First-principles data

- CsTl<sub>2</sub>TeSe [#11]: r²SCAN+rVV10 mean Bader charge (Cs) 0.77 e, mean Bader charge (Tl) 0.42 e, mean Bader charge (Te) -0.66 e, mean Bader charge (Se) -0.95 e
- MgZn<sub>4</sub>S<sub>5</sub> [#156]: DFT (r2SCAN) mean Bader charge (Mg) 1.67 e, mean Bader charge (Zn) 0.97 e, mean Bader charge (S) -1.11 e
- ScZr<sub>5</sub>Ir<sub>6</sub> [#12]: DFT (r2SCAN) mean Bader charge (Sc) 1.63 e, mean Bader charge (Zr) 1.70 e, mean Bader charge (Ir) -1.69 e
- MnPd<sub>12</sub>Au<sub>3</sub> [#123]: DFT (r2SCAN) mean Bader charge (Mn) 0.98 e, mean Bader charge (Pd) -0.04 e, mean Bader charge (Au) -0.16 e